We ran r²SCAN+rVV10 on the 121Sb Mössbauer spectrum of Y2GeSb in Cmcm and found that its Sb Mössbauer isomer shift with respect to InSb is 1.37 mm/s, its Mössbauer quadrupole coupling of antimony is -0.51 mm/s, its antimony electric field gradient (V_zz) is 1.16 ×10²¹ V/m² and its EFG asymmetry parameter η at the Sb site is 0.27.
When NaY3SiS7 in #173 is calculated with r²SCAN shifted to the HSE06 gap, the direct-transition absorption onset at α = 1 × 10⁴ cm⁻¹ is 3.61 eV, the calculated onset energy in excess of the band gap E_g is 0.44 eV, the direct-transition absorption onset at α = 10 × 10⁴ cm⁻¹ is 3.92 eV, the linear absorption coefficient (direct transitions, 589 nm) is 0.00 per μm and the ideal solar cell efficiency for a 0.5 μm thick absorber with direct absorption only is 1.1 %.
We ran DFT-r2SCAN on Mg2PtGe2 in #12 and found that its elastic tensor component C44 is 17.6 GPa, its elastic tensor component C55 is 61.8 GPa, its elastic tensor component C66 is 26.4 GPa, its elastic tensor component C15 is 6.8 GPa, its elastic tensor component C25 is 16.2 GPa and its elastic tensor component C35 is -2.4 GPa.
When NpFe4P12 in #204 is calculated with DFT-r2SCAN, the magnetization is 0.15 T. In the lab, it shows a saturation moment per atom of 0.0794 μB (filled skutterudite, single crystal, along [100], 5 K, easy axis, below 1 T).
We ran DFT-r2SCAN on LaPdCuGe2 in I-4m2 and found that its ⟨ε_2^inter⟩ (800–2500 nm) is 17.
When NaCe2N3 in Immm is calculated with DFT-r2SCAN, the m_e*[001] is 10 mₑ, the a-axis electron effective mass is 28 mₑ and the effective electron mass in the b direction is 29 mₑ.
When Tl3PaPu2S6 in #12 is calculated with r²SCAN+rVV10, the net magnetic moment μ is 0.0 Bohr magnetons per atom.
When CaP3 in P-1 is calculated with DFT-r2SCAN, the calcium electric field gradient (V_zz) is 1.80 ×10²¹ V/m², the EFG asymmetry parameter η at the Ca site is 0.82, the modulus of the calcium nuclear quadrupole coupling e²Qq/h is 1.78 MHz and the highest zero-field quadrupole resonance frequency of the Ca nuclei is 0.353 MHz.